Compound	System	Functional	Remark	Result
pristine surface of amorphous InGaZnO4	surface Zn atom (bonded to 3 O, and to O of the adsorbate; 1.6 Å below the adsorbate-free surface's top heavy atom) beside intact adsorbed hexafluoroacetylacetone (enol), θ = 0.86 nm⁻²	r²SCAN on r²SCAN+rVV10 geometries	one small patch, and a learned potential made the glass; at best metastable, as a reacted form is lower; a bond of the surface opens	Zn Bader charge (ground state) 1.33 e; final-state Bader charge of Zn, including the core-hole charge 1.93 e
hydroxylated (0001) surface of wurtzite ZnO with 5.6 bridging OH groups per nm²	Zn atom (in C2H5Zn; bonded to C, and to 2 O of the surface) of the adsorbed product of the step O-H* + ZnEt2 → O-ZnEt* + C2H6, θ = 0.92 nm⁻²	r²SCAN on r²SCAN+rVV10 geometries	the slab has an unscreened polarization field; the product may have lower forms	Zn Bader charge (ground state) 0.99 e; final-state Bader charge of Zn, including the core-hole charge 1.54 e; core-hole-induced increase in the adsorbate's Bader electron count (overestimates CT) 0.27
one Zn atom on free-standing monolayer h-BN with a four-atom hole (one N and its three neighbours) whose 6 rim atoms each carry one H	where it lands	r²SCAN+rVV10	-	Bader partial charge of zinc 0.04 e; Hirshfeld spin population of Zn, N↑ − N↓ 0.00 Bohr magnetons; total magnetisation 0 Bohr magnetons; minimum Zn–B separation 3.30 Å
Zn (single atom) / free-standing pristine 1L GaSe	where the adatom comes to rest	r²SCAN+rVV10	-	Bader partial charge of zinc 0.03 e; Hirshfeld spin population of Zn, N↑ − N↓ 0.00 Bohr magnetons; total magnetisation 0 Bohr magnetons; minimum Zn–Se separation 3.67 Å